Calculated properties

Crystal; Symmetry; Case; Functional; Remark; Surface energy per unit area [J m⁻²]
Co2Ga3; P-3m1, #164; (02-21) facet; r²SCAN; -; 1.49
MgNi6As4; P-6m2, #187; (10-11) facet, without spin polarization; r²SCAN; -; 0.89
Mn2Co3Al; Cmmm; (131) surface; r²SCAN; -; 2.42
KCu2NbS4; Ama2, #40; (010) facet; r2SCAN+rVV10; -; 0.22
MgNi2Si2; Cmcm, #63; (001) facet, without spin polarization; r²SCAN; -; 1.09
MnAl3; P42/mnm, #136; (001) facet; r²SCAN; -; 1.58
NbCu2; P6/mmm, #191; (10-11) facet; r²SCAN; -; 2.18
Zr5Sn3; P63/mcm, #193; (10-10) facet; r²SCAN; -; 1.58
LaZrTa3O11; C2, #5; (110) facet; r²SCAN; -; 1.36
Mg3Al2Se6; R3, #146; (10-10) facet; r²SCAN; -; 0.49
ScGa7N8; Cm; (001) surface; r²SCAN; -; 1.71
RbLiCd3S4; Cm; (001) surface, another cut; r²SCAN; -; 0.53
RuPS; P213, #198; (110) facet; r2SCAN+rVV10; -; 1.13
Sm4InS2; Cmcm, #63; (023) facet; r2SCAN+rVV10; -; 1.11
hexagonal Sc3In; P63/mmc, #194; (10-10) facet; r²SCAN; -; 1.27
BaMg2P2; P-3m1, #164; (10-11) facet; r2SCAN+rVV10; -; 0.64
TlFeO3; Pnma; (121) surface; r2SCAN+U; -; 1.02
YSb3S6; P21/m, #11; (201) facet; r²SCAN; perhaps lowered by a distortion; 0.18
PbGa2GeS6; Fdd2, #43; (100) facet; r2SCAN+rVV10; -; 0.53
NiAs-type cobalt arsenide; -; (10-12) facet; r2SCAN+rVV10; -; 1.49
ordered W0.875Mo0.125; R-3m, #166; (13-41) facet; r²SCAN; -; 3.81
HfZrSb; I4/mmm, #139; (112) facet; r²SCAN; -; 1.33
Co8Pt3; C2/m, #12; (112) facet; r²SCAN; -; 2.08
Sr2Ru3O8; C2/m, #12; (31-1) facet; r²SCAN; -; 0.93